monoclinic MgCd2Te3 (Cm), neutral vacancy on the tellurium sublattice (VTe) (site 5 of 6), 36-atom cell, from the pure elements by r2SCAN -> formation energy E_f 3.13 eV
monoclinic ordered HfGe0.5Si0.5O4 (C2), neutral vacancy on the oxygen sublattice (VO) (next to 1 Si), 24-atom cell, from the pure elements by MS2 (remark: doubtful: it includes the strain energy of another functional's geometry) -> formation energy E_f 6.06 eV
vacancy-ordered double perovskite Rb2TeI6 (P4/mnc), neutral I-on-Te antisite, 36-atom cell, from the pure elements by r2SCAN -> formation energy E_f 2.06 eV
CaSb2F12, neutral vacancy on the fluorine sublattice (VF) (site 5 of 6) in a sheet, 30-atom cell, from the pure elements by r2SCAN (remark: doubtful: it includes the strain energy of another functional's geometry) -> formation energy E_f 3.85 eV
cubic ordered RbMg0.5Cd0.5F3 (Fm-3m), neutral vacancy on the rubidium sublattice (VRb), 30-atom cell, from the pure elements by r²SCAN+D4 (remark: doubtful: it includes the strain energy of another functional's geometry) -> formation energy E_f 7.27 eV
rhombohedral AgSb3 (R-3m), neutral vacancy on the silver sublattice (VAg), 52-atom cell, Sb-rich by PBEsol -> formation energy E_f 0.76 eV
SrHfP2O8 (C2/m), neutral O interstitial, 36-atom cell, from the pure elements by SevenNet-0+D3(BJ) (machine-learned potential) -> formation energy E_f 1.98 eV
orthorhombic Hf4BN2 (Cmcm), neutral interstitial hydrogen (H_i), 42-atom cell, from the pure elements by HSE06 (remark: doubtful: it includes the strain energy of another functional's geometry) -> formation energy E_f -0.66 eV
rhombohedral Ba2Pt6GaGe (R-3m), neutral vacancy on the platinum sublattice (VPt), 30-atom cell, from the pure elements by MACE-MPA-0 (machine-learned potential) -> formation energy E_f 0.92 eV
cubic TiFeNiAl (F-43m), neutral vacancy on the titanium sublattice (VTi), 32-atom cell, from the pure elements by PBEsol -> formation energy E_f 3.21 eV
hexagonal Mg3Zr4 (P6_3/m), neutral vacancy on the zirconium sublattice (VZr) (next to 3 Mg and 9 Zr), 28-atom cell, Zr-rich by r2SCAN -> formation energy E_f 2.57 eV
orthorhombic TiFeSi (Pnma), neutral vacancy on the iron sublattice (VFe), 24-atom cell, from the pure elements by PBEsol -> formation energy E_f 2.16 eV
monoclinic ordered In2S1.5Se1.5 (Cm), neutral vacancy on the indium sublattice (VIn) (site 3 of 4), 30-atom cell, from the pure elements by PBEsol -> formation energy E_f 3.64 eV
AlBrI2 (Cm), neutral Al vacancy, 36-atom cell, from the pure elements by r²SCAN+D3(BJ) -> formation energy E_f 4.40 eV
cubic Ba2CaFeO6 (Fm-3m), neutral vacancy on the oxygen sublattice (VO), 30-atom cell, from the pure elements by PBEsol -> formation energy E_f 0.15 eV
cubic Mn4C (Pm-3m), neutral vacancy on the manganese sublattice (VMn) (12-fold site), 40-atom cell, C-rich by HSE06 (remark: doubtful: it includes the strain energy of another functional's geometry) -> formation energy E_f 1.05 eV
monoclinic ordered PbS0.5Se0.25Te0.25 (Pm), neutral vacancy on the lead sublattice (VPb) (next to 1 S, 4 Se and 1 Te), 32-atom cell, from the pure elements by LDA (remark: doubtful: it includes the strain energy of another functional's geometry) -> formation energy E_f 2.33 eV
trigonal PtSeTe (P3m1), neutral vacancy on the tellurium sublattice (VTe), 27-atom cell, from the pure elements by LDA (remark: doubtful: it includes the strain energy of another functional's geometry) -> formation energy E_f 2.65 eV
tetragonal Hf9In2Al (P4/mmm), neutral aluminum-on-indium antisite (AlIn), 24-atom cell, from the pure elements by r²SCAN+SOC (remark: doubtful: it includes the strain energy of another functional's geometry) -> formation energy E_f -0.19 eV
cubic TaV2Ru (F-43m), neutral vacancy on the tantalum sublattice (v_Ta), 32-atom cell, from the pure elements by HSE06 (remark: doubtful: it includes the strain energy of another functional's geometry) -> formation energy E_f 3.66 eV
tetragonal ordered TiNiCuIn0.5Al0.5 (P-4m2), neutral vacancy on the titanium sublattice (VTi) (8-fold site), 32-atom cell, from the pure elements by PET-OMat-S (machine-learned potential) -> formation energy E_f 1.89 eV
LaYO3 (P3m1), neutral La vacancy, 30-atom cell, from the pure elements by PBEsol -> formation energy E_f 12.61 eV
Y8PSe4S3 (R-3m), neutral S vacancy, 32-atom cell, from the pure elements by PBEsol -> formation energy E_f 4.55 eV
monoclinic LiSn2BiSe4 (P2/m), neutral bismuth-on-lithium antisite (BiLi), 32-atom cell, from the pure elements by r²SCAN+SOC (remark: doubtful: it includes the strain energy of another functional's geometry) -> formation energy E_f 2.40 eV
cubic V6RhCu (Pm-3), neutral interstitial carbon (C_i), 32-atom cell, from the pure elements by r2SCAN -> formation energy E_f 1.10 eV
hexagonal Rh3Cu (P-6m2), neutral rhodium-on-copper antisite (RhCu), 36-atom cell, Cu-rich by PET-OMat-S (machine-learned potential) -> formation energy E_f -0.12 eV
In2AlN3 (Cm), neutral Cu interstitial, 36-atom cell, from the pure elements by SevenNet-0 (machine-learned potential) -> formation energy E_f 2.87 eV
ZrTa5Mo6 (C2/m), neutral Ta vacancy (site 3 of 3), 24-atom cell, from the pure elements by r²SCAN+SOC (remark: doubtful: it includes the strain energy of another functional's geometry) -> formation energy E_f 4.89 eV
monoclinic Sr3Pt8Zn (Cm), neutral vacancy on the platinum sublattice (VPt) (site 2 of 4), 36-atom cell, from the pure elements by PBEsol -> formation energy E_f 2.14 eV
La2Pt3IrSn4 (C222), neutral La vacancy, 30-atom cell, from the pure elements by HSE06 (remark: doubtful: it includes the strain energy of another functional's geometry) -> formation energy E_f 4.48 eV
monoclinic Ba6PtS5 (C2/m), neutral vacancy on the sulfur sublattice (VS) (site 3 of 3), 36-atom cell, from the pure elements by LDA (remark: doubtful: it includes the strain energy of another functional's geometry) -> formation energy E_f 5.29 eV
triclinic YNiZn11 (P-1), neutral nickel-on-zinc antisite (NiZn) (next to 10 Zn), 26-atom cell, from the pure elements by OFR2 (remark: doubtful: it includes the strain energy of another functional's geometry) -> formation energy E_f -0.40 eV